DFT results

r²SCAN+rVV10 gives polar o-HfO2 co-doped on the cation sublattice with Ga (12.5%) and Nb (12.5%) (fully relaxed, one Hf24Ga4Nb4O64 special quasirandom structure (SQS), single-domain, x_1 along the long axis and x_3 along P, with P referenced to fluorite) (remark: not checked against measurements; uncertain, as one strain is very soft; functionals disagree widely) a piezoelectric strain coefficient d33 of -2.0 pm/V.
r²SCAN gives Ga-doped Si3Ge (P-4m2, 6.25% of Ge sites substituted, 7.5×10²⁰ cm⁻³) (ordered-alloy model without spin-orbit coupling, periodic arrangement of neutral dopant atoms, undoped bulk r2SCAN cell dimensions) (remark: the same calculation in HSE06 missed its lab check) a free-hole optical mass m_opt of 0.345 mₑ and an unscreened plasma frequency of 1.74 eV.
CCSD(T)//ωB97X-D3(BJ) gives the dissociative (e,2e) reaction of gas-phase GaCl(NH2)2 leading to neutral Ga(NH2)2 and the Cl⁺ ion (remark: not checked against measurements) a reaction threshold energy from thermochemistry at 0 K of 17.49 eV.
rev-vdW-DF2//r²SCAN+rVV10 gives the reaction Si2H6(g) → SiH3* + SiH3* (dissociative adsorption) at two neighbouring atoms of a step's edge (bare Si and bare Si) on 4H-SiC(000-1) with bilayer-height steps and H termination away from the reaction site (2.62 nm² slab cell) (remark: not checked against measurements; a structure isn't fully relaxed; its electronic state is in doubt) an E_rxn (product vs. separated reactants) of -2.70 eV.
rev-vdW-DF2//r²SCAN+rVV10 predicts that SiCl4 adsorbed on hydroxylated monoclinic HfO2(-111), with 2.3 terminal OH, 2.3 bridging OH and 2.3 H2O per nm² (undissociated, 0.76 molecules/nm²) (remark: not checked against measurements; at best metastable, as a reacted form is lower in r2SCAN+rVV10; a bond of the surface opens) has a binding energy to the surface (negative if bound) of -1.04 eV.
r²SCAN+rVV10//rev-vdW-DF2 predicts that the (111) face of ScSi [Cmcm] (outer planes as cut: Sc/Sc/Si/Si at depths of 0.0/0.6/0.7/2.5 Å, axes: 4.0 × 9.9 × 3.7 Å) (remark: not checked against measurements) has a work function Φ of 3.03 eV.
rev-vdW-DF2 gives Br in place of one Si atom in the top plane of the Ru/Si-terminated CsCl-type RuSi(110) surface (relaxed Br position: off-site) (remark: this method missed its lab check on pure metals) an energy to replace one silicon atom with bromine, referred to gaseous HBr less half a molecule of H2 and to solid silicon of 0.27 eV and a segregation energy E_seg with respect to the same type of site at a depth of 4.2 Å (negative if this site is favoured) of -4.45 eV.
r²SCAN + spin-orbit coupling predicts that HfB12 [Fm-3m] (relaxed using the r2SCAN functional) has a Sharvin conductance per unit area through the (001) plane of 0.507 ×10¹⁵ S/m², a Sharvin conductance per unit area through the (110) plane of 0.581 ×10¹⁵ S/m² and a Sharvin conductance per unit area through the (111) plane of 0.604 ×10¹⁵ S/m².
vdW-DF2 gives OH on unpassivated, bare Co(0001) (undissociated, 1.19 molecules/nm²) a shortest bond length between an O atom of the adsorbate and an Co atom of the surface of 2.05 Å.
ωB97M-V//ωB97X-D3(BJ) gives the gas-phase fragmentation of CF3OCF=CF2 into CF3OCFCF and atomic fluorine (parent molecule: perfluoro(methyl vinyl ether)) (remark: not checked against measurements) a D_0 of 5.53 eV.
r²SCAN on r²SCAN+rVV10 geometries gives the reaction Si-C + NH3 → Si-NH2 + H-C of one molecule with one Si-C bond in hydrogenated amorphous silicon carbonitride (SiCN:H) with 21% H (modelled as Si46N32C26H28) (at one 1.92 Å bond picked for a low transition state, with the attacked Si bonded to 1 H, 1 N and 2 C, and the leaving C to 1 H and 3 Si at angles of 97°, 112° and 133° to the bond) (remark: not checked against measurements; the glass is a bond-switching model; this glass's gap and easiest reactions may be those of defects) a pre-reactive complex energy relative to the separated reactants (free molecule and empty glass) of -0.19 eV.
r²SCAN predicts that an excess Ru atom in non-crystalline ZrO2 (for q = +3, averaged over cells with only the lowest-energy site of each counted) (remark: a learned potential made the glass) has a Bader charge on the Ru atom of 1.50 e and a total spin moment M_tot of 1 Bohr magnetons.
rev-vdW-DF2 on r²SCAN+rVV10 geometries gives one Ir atom on free-standing monolayer 1H-MoS2 with a 21.8° tilt boundary of pentagons and heptagons, with Mo-Mo bonds (remark: not checked against measurements; assumes that the spin changes freely; leaving the opening costs more) an out-of-plane migration barrier through the layer from the landing site of 1.01 eV and a cross-layer diffusion barrier from the global-minimum site of 1.10 eV.
HSE06//r²SCAN+rVV10 gives the reaction OH(surface) + 1/2 Cl2(g) → Cl(surface) + 1/2 O2(g) + 1/2 H2(g) on Cl-substituted, OH-terminated amorphous Al2O3 (rearranged, 1.8 OH nm⁻² replaced) (lateral cell area of 1.11 nm²) (remark: not checked against measurements; a rebuilt layer, which a real surface needn't reach; one patch of a glass that a learned potential made) a mean energy change of the reaction on going from zero to this coverage of 1.30 eV.
ωB97X-D3(BJ) predicts that the product complex of the gas-phase protolysis Rh(Me-amd)(CO)2 + HI → RhI(CO)2 + HMe-amd (singlet; HMe-amd: N,N'-dimethylacetamidine, Me-amd: N,N'-dimethylacetamidinate) has a S_rel (298 K, 1 bar, separated reactants as zero) of -138.5 J/(mol K) and a net charge of the first reactant fragment from Hirshfeld population analysis of 0.23 e.
r²SCAN-D4/SMD//B3LYP-D4 with 12 explicit outer waters predicts that the aqueous equilibrium [Hf(C2H3O2)(OH)3(H2O)3] ⇌ [Hf(C2H3O2)(OH)4(H2O)]⁻ + H2O + H⁺ (ligand, in any protonation state: acetate) (remark: the same calculation in ωB97M-V/SMD missed its lab check; the method's mean absolute error on like measurements is 2.6 log units) has a −log Ka at 25 °C of 5.3.